1. La5TiBi3 (space group P63/mcm): r²SCAN+rVV10 formation energy -0.71 eV per atom
2. TlCaF3 (space group R3c): HSE06 volume 18.0 Å³ per atom
3. chalcopyrite LiAlTe2: r²SCAN+rVV10 density 4.05 g/cm³, energy above competing phases -56 meV/atom, cohesive energy 3.42 eV/atom
4. MgCoGa5 (space group P4/mmm): r2SCAN formation energy -0.10 eV per atom
5. Ti3Sb (space group Cmcm): PBE bulk modulus 120 GPa
6. Fe2VO4 (space group Pmma): r2SCAN formation energy -1.94 eV per atom
7. Cs4RbAu5 (space group I4/m): PBE magnetic moment 0.00 μB per atom
8. Cs2HBr (space group Pmma): r²SCAN+rVV10 formation energy -1.15 eV per atom
9. Na2MgFeF6 (space group C2/m): HSE06 theoretical band gap 3.84 eV
10. WFeB2 (space group Pnma): r2SCAN volume 9.2 Å³ per atom
11. Fe2Ga2S5 (space group P-3m1): r²SCAN+rVV10 largest atomic moment 3.35 μB, magnetisation 0.00 T
12. Ra2ThP2 (space group R-3m): r²SCAN+rVV10 density 6.47 g/cm³, energy above competing phases 52 meV/atom, cohesive energy 4.54 eV/atom, states at Fermi level 0.53 per eV per atom
13. Li2Mn3CrO8 (space group C2/m): r²SCAN+U largest atomic moment 3.35 μB, magnetisation 0.59 T, lead of parallel spins over the best other order -7 meV per magnetic atom
14. GdCu4Ag (space group F-43m): r2SCAN theoretical band gap once filled with H 0.00 eV
15. TaNiGa (space group F-43m): r²SCAN+rVV10 formation energy -0.39 eV per atom
16. CrSCl (space group P-3): r²SCAN+rVV10 volume 19.2 Å³ per atom